Calculated properties

r2SCAN+rVV10 run on antipolar Pbca HfO2 (100) slab in vacuum (6 cation layers), hkl for a 10.0 × 5.2 × 5.0 Å cell, ε_biax = +1.5%, bare (remark: not checked against measurements; it may have no barrier to the lower form; only metastable) finished: surface energy γ (mean of both faces, relative to the equally strained crystal) = 2.27 J/m2, energy above the unstrained bulk P21/c phase = 684.0 meV per cation, E_rel with respect to the lowest minimum located for this film = 32 meV per cation, unsigned vacuum potential jump ΔV_vac between opposite faces = 0.00 eV
PBEsol on r2SCAN+rVV10 geometries run on free-standing Hf0.5Zr0.5O2 slab (parent phase: non-polar orthorhombic Pbcn, orientation: (010), cation layers: 6), hkl relative to a 4.9 Å × 5.7 Å × 5.2 Å cell, alternating Hf and Zr cation planes, unpassivated (remark: not checked against measurements) finished: surface energy γ (mean of both faces) = 1.32 J/m2, energy with respect to the bulk monoclinic (P21/c) phase = 501.1 meV per cation, bulk energy difference ΔE, parent phase minus monoclinic (P21/c) phase = 146.2 meV per cation, unsigned vacuum potential jump ΔV_vac between opposite faces = 0.30 eV
r2SCAN+rVV10 run on a free-standing (101) film of 12 cation layers cut from polar orthorhombic (Pca21) ZrO2, polar axis c, with 3 H2O taken up on each face and 1 × (H⁺ taken off on the positive face and H⁺ added on the negative face) per 37 Å² cell (remark: not checked against measurements) finished: surface energy γ (mean of both faces, relative to the crystal and free H2O at 0 K) = -0.10 J/m2, E_rel w.r.t. monoclinic P21/c bulk and H2O(g) at 0 K = 14.7 meV per cation, bulk energy difference ΔE, parent phase minus monoclinic (P21/c) phase = 34.8 meV per cation
LDA on r2SCAN+rVV10 geometries run on free-standing rutile (P42/mnm) TiO2(001) slab with 12 cation layers, before adsorption (remark: not checked against measurements) finished: surface energy γ (mean of both faces) = 1.61 J/m2, unsigned vacuum potential jump ΔV_vac between opposite faces = 0.01 eV